When Y2MnZrS6 (R3) is calculated with LDA, the computed maximum gap around the Fermi energy is 0.890 eV and the computed energy gap between occupied and unoccupied states is 0.890 eV. We ran LDA on the (010) surface of monoclinic scandium oxide fluoride (thickness t = 7.7 Å) and found that its CBM depth below vacuum is 1.4 eV. When PbSn4S5 (I4) is calculated with MS1, the electron band mass is 0.21 m_0. When neutral antisite Al on the Cu sublattice (Al_Cu) (site 4 of 4) in ordered CuGa0.75Al0.25Se2 (P1) (32-atom simulation cell, with respect to the elemental phases) is calculated with r2SCAN (remark: doubtful: it includes the strain energy of another functional's geometry), the E_form is 2.0 eV. When the (11-20) surface of CoPtNi3 (R3m) (thickness t = 5.1 Å) is calculated with HSE06, the magnetization M is 1.1 μB/atom. When the (11-20) surface of Nb4AgSnC2 (P-6m2) (thickness t = 6.3 Å) is calculated with HISS, the computed energy band gap is 0.0 eV. When ordered Sn0.0625Ge0.6875Si0.25 (P1) is calculated with PBEsol, the average DOS within approximately ±0.4 eV of the Fermi level is 0.077 states/eV per atom. We ran rev-vdW-DF2 on the (110) surface of PbClBr (Pnma) (thickness t = 5.9 Å) (remark: doubtful: it includes the strain energy of another functional's geometry) and found that its E_surf is 0.3 J m⁻². We ran PET-OMat-S+D3(BJ) (machine-learned potential) on Ba2Pd2Se3S (Pm) and found that its bulk modulus is 40 GPa. We ran HISS on SrLaAgSTe2 (Cmcm) and found that its computed minimum direct energy gap is 2.255 eV. We ran r2SCAN on the (010) surface of ordered In1.5Ga0.5NAs (Cm) (thickness t = 5.7 Å) and found that its CBM depth below vacuum is 4.4 eV. When Pb substituting for Tl (6-fold site) in Nb2Tl5S4Br9 (C2/m) (1 in 10) is calculated with optB88-vdW (remark: doubtful: it includes the strain energy of another functional's geometry), the substitution energy is 1.1 eV. We ran WC on the (110) surface of Heusler ScCu2Ga (Fm-3m) (thickness t = 4.3 Å) (remark: doubtful: it includes the strain energy of another functional's geometry) and found that its E_surf is 1.7 J m⁻². When O substituting for N (O_N) (next to 1 Al, 1 Ge and 2 Mg) in MgAl2GeN4 (Pm) (on 1 of 16 sublattice sites) is calculated with r2SCAN, the substitution energy is -1.2 eV. When Te substituting for I (Te_I) (next to 3 K, 2 Na and 1 Tl) in K2NaTlI4 (P2/m) (on 1 of 16 sublattice sites) is calculated with r2SCAN, the M_tot per cell is 1 μ_B and the max. atomic spin moment m_s is 0.429 μ_B. When BaSrYTaO6 (I-4) is calculated with r2SCAN (remark: doubtful), the hole effective mass (harmonic mean over directions) is 3.105 m_0. When the (10-11) surface of TaCo6Si6 (P6/mmm) (7.3 Å film) is calculated with HSE06, the average DOS within approximately ±0.2 eV of the Fermi level is 0.370 states/eV per atom. When zinc fluorotitanate (R-3) is calculated with PBEsol, the formation energy per atom is -3.0 eV/atom. We ran PET-MAD-S 1.6 (machine-learned potential) on the (110) surface of BaSr3Pd (Cmc21) (thickness t = 14.8 Å) (remark: doubtful: the cells may differ in a second way, such as a distortion that only some of them made, so their differences needn't come from the stated change) and found that its E_surf is 0.5 J m⁻². We ran PBEsol on a neutral Mo vacancy defect (Vac_Mo) in MoPt3Ni3 (P63/m) (28-atom simulation cell, with respect to the elemental phases) and found that its E_form is 2.5 eV. We ran r²SCAN+D3(BJ) on CdSn2I6 (C2/m) and found that its hole effective mass (harmonic mean over directions) is 0.733 m_0. When ZrHf2Se6 (P-31m) is calculated with LDA, the electron band mass is 0.44 m_0. When a slab model of the (10-10) surface of SrLaIn (with a thickness of about 10 Å) is calculated with r2SCAN, the work function φ is 3.2 eV. We ran r2SCAN on the (010) surface of cotunnite hafnium dioxide (thickness t = 8.2 Å) and found that its ionization potential is 7.4 eV.